Calculated properties

Within hybrid DFT (HSE06), VTaGe4 (C2/m) (at 5 GPa) is found to have a volume of 15 Å³ per atom.
Within rVV10, YAg2 (I4/mmm, tetragonal) is found to have a computed band gap of 0.0 eV.
Within DFT (r2SCAN), ordered SnSe0.75Te0.25 (R-3m, rhombohedral) (using the Pb4Se3Te cell parameters) (remark: without LO-TO splitting) is found to have a highest zone-center phonon of 138 cm⁻¹.
Within DFT (r2SCAN), NaAgO2 (C2/c) is found to have a static dielectric constant of 7.